Calculated properties

| Crystal | System | Theory | Remark | Core-level Zr 3d5/2 binding energy (from the vacuum level of the adsorbate-free surface, calibrated to one measured line) [eV] |
|---|---|---|---|---|
| clean m-ZrO2(-111) | surface Zr atom (bonded to 6 O, and to O of the adsorbate; 1.1 Å below the adsorbate-free surface's top heavy atom; one of 2 alike) beside the adsorbed product of the step MoO2Cl2 → MoO2Cl* + Cl*, areal coverage of 0.75 per square nanometer | r²SCAN ΔSCF on r²SCAN+rVV10 geometries | its lab check passed, but had no case like this; its calibration, in a metal, may not carry over; the product may have lower forms; less sure for a transition metal in a compound | 186.64 |